- initially bare Si(100), with buckled dimers (p(2×2)), then modified (added HF: 6.8 per nm²), recoil ejection of SiF3 from the surface, kick along the outward normal to the group SiF3 as a whole, which has 1 Si-Si bond to the surface and whose Si lies 1.17 Å below the highest atom, 1.18 nm² cell at 0 K, one trajectory after a recoil of 4.895 eV: r²SCAN molecular dynamics largest displacement in the slab (as the SiF3 comes clear) 0.45 Å
- reaction Nb(NH2)(g) + e⁻ → Nb(g) + NH2⁺(g) + 2e⁻: r²SCAN-D4//ωB97X-D3(BJ) (remark: not checked against measurements) thermochemical threshold energy at 0 K 14.84 eV
- N(CH3)2 adsorbate layer on the mixed Si–Ti termination of C54 TiSi2(131) (axis convention a < b < c), slab area 1.11 × 10⁻¹⁴ cm² per cell: rev-vdW-DF2 (remark: not checked against measurements; the surface itself rearranges; a forced packing, past saturation) mean formation energy per adsorbate (7.2 per nm², against CH4(g), NH3(g) and H2(g)) 2.23 eV
- CH3CH2OH(ads) → CH3CHOH(ads) + H(ads) on Ir(111) at a F precoverage of 11.6 nm⁻², slab area 1.03 × 10⁻¹⁴ cm² per cell: harmonic transition-state theory on RPBE//rev-vdW-DF2 (remark: any barrier to entering the layer is left out) log10 of the reaction probability per collision from the gas (300 °C, if the layer doesn't block it) -3.3
- antipolar Pbca-Hf0.5Zr0.5O2 with 6.25% of the host cations replaced by magnesium and 3.12% of the oxygen sites left vacant to compensate, σ = 0, single SQS configuration, Hf15Zr15Mg2O62: r²SCAN+rVV10 (remark: not checked against measurements) energy relative to the polar Pca21 phase -11.7 meV per formula unit
- organosilicate glass (SiCOH) with one methyl group to each Si (modelled as Si22C22O33H66), reaction Si-O + HCl → Si-Cl + H-O of one molecule with one Si-O bond, at one 1.63 Å bond picked as typical, with the attacked Si bonded to 3 O and 1 C, and the leaving O to 2 Si at an angle of 133° to the bond: PBE0-D3(BJ) on r²SCAN+rVV10 geometries (remark: barely checked against measurements; the glass is a bond-switching model; probably about 0.2 eV too low, to judge by coupled cluster on molecules) transition-state energy (relative to the free gas and the empty glass) 1.25 eV, activation barrier (from the molecule's lowest state beside the bond) 1.26 eV
- bare CoSi2(111), ending in a Si-Co-Si trilayer, Cl atom (in Cl2Si; bonded to Si; one of 2 alike) of reacted SiCl4 (split into Cl2Si (on Co) and 2 × Cl (on Co and Si)), coverage 0.91 per nm²: r²SCAN on r²SCAN+rVV10 geometries (remark: other products may be lower) Bader charge of Cl (ground state) -0.73 e, Bader charge of Cl (with the core hole, counting its charge) -0.05 e, adsorbate's gain of Bader electrons with the core hole (which overstates the charge transfer) 0.72, range of the initial-state Cl 2p3/2 shifts over the like atoms (highest less lowest) 0.12 eV
- rearranged form of fluorinated β-Ga2O3(010), with terminal F and bridging F, after replacing 2.9 O per nm² by 2 F each, periodic surface cell, 1.37 nm² in area: r²SCAN+rVV10 (remark: a rebuilt layer, which a real surface needn't reach) mean Bader charge (added F bonded to 2 Ga) -0.75 e, mean F-Ga bond length (added F bonded to 2 Ga) 1.927 Å